Calculated properties

formula & space group & theory & calculated least direct gap [eV] \\
\hline
ZrTeSe2 & P-1 & r2SCAN+rVV10 & 0.75 \\